Computed values

Compound	Symmetry	System	Theory	Remark	Result
MoCrSb4	Cm, monoclinic	+2.4% biaxial strain in the (001) plane, other dimensions held	PBEsol+DMFT	-	calculated band gap 0.0 eV
Mn2HfTeO8	Cmmm, orthorhombic	spins ferromagnetic	DFT-r2SCAN	doubtful: it relaxed to a cell whose proportions differ from the given one's by over 8%	net magnetic moment 0.7 μB per atom